First-principles data

dimerized silicon (100)-(2×1) with one Si–H bond per dimer atom, reaction Si-H* + Zr(NMe2)4 → Si-NMe2* + ZrH(NMe2)3 (ligand's swap with surface hydrogen), A_cell = 1.18 nm² / transition-state theory on HSE06-D3(BJ)//r2SCAN+rVV10 with a ωB97M-V cluster correction (remark: not checked against measurements; the products lie above the transition state) / log10 of the rate constant of crossing the barrier in s⁻¹ (from the adsorbed state, 100 °C): 3.3 / log10 of the rate constant of crossing the barrier in s⁻¹ (from the adsorbed state, 200 °C): 5.2 / log10 of the rate constant of crossing the barrier in s⁻¹ (from the adsorbed state, 300 °C): 6.4 / log10 of the rate constant of crossing the barrier in s⁻¹ (from the adsorbed state, 400 °C): 7.3
α-cristobalite SiO2(101) terminated by 4.9 non-geminal single silanol groups per nm², reaction O-WCl4* + N2H4 → O-WCl3(NHNH2)* + HCl (co-reactant's ligand exchange; following O-H* + WCl5 → O-WCl4* + HCl; the grafted W is bonded to one O and one OH of the surface), in-plane supercell area 1.63 nm² / transition-state theory on HSE06-D3(BJ)//r2SCAN+rVV10 (remark: r2SCAN+rVV10 missed its lab check on barriers; the products lie above the transition state; the saddle may be that of another motion) / log10 of the rate constant of crossing the barrier in s⁻¹ (from the adsorbed state, 100 °C): -4.0 / log10 of the rate constant of crossing the barrier in s⁻¹ (from the adsorbed state, 200 °C): -0.4 / log10 of the rate constant of crossing the barrier in s⁻¹ (from the adsorbed state, 300 °C): 1.9 / log10 of the rate constant of crossing the barrier in s⁻¹ (from the adsorbed state, 400 °C): 3.6
(0001)-oriented beta-Si3N4 with surface concentrations of 6.0 OH/nm2 and 6.0 NH/nm2, reaction O-H* + WF6 → O-WF5* + HF (first ligand exchange), A_cell = 1.50 nm² / transition-state theory on HSE06-D3(BJ)//r2SCAN+rVV10 with a ωB97M-V cluster correction (remark: r2SCAN+rVV10 missed its lab check on barriers; a lower path may exist; other bonds change too) / log10 of the rate constant of crossing the barrier in s⁻¹ (from the adsorbed state, 100 °C): -2.6 / log10 of the rate constant of crossing the barrier in s⁻¹ (from the adsorbed state, 200 °C): 0.7 / log10 of the rate constant of crossing the barrier in s⁻¹ (from the adsorbed state, 300 °C): 2.9 / log10 of the rate constant of crossing the barrier in s⁻¹ (from the adsorbed state, 400 °C): 4.4